First-principles data

We ran DFT (r2SCAN) on Al12Cu12Mg5 [I-43m] and found that its vF (rms) is 5.09 10⁵ m/s, its intraband plasma frequency for a-axis polarisation is 3.88 eV, its unscreened plasma frequency along b is 3.88 eV and its ωp,c is 3.88 eV.

We ran DFT (r2SCAN) on Mo4Gd2O15 [P-1] (remark: the magnetic order is undecided) and found that its net spin moment is 0.00 μ_B/atom.

We ran r2SCAN+rVV10 on NiSr3O4 [Pmmm] and found that its computed band gap is 0.30 eV.

We ran DFT (r2SCAN) on Pb7Ti4Sn3O21 [R3] and found that its optical dielectric constant calculated with r2SCAN is 6.18.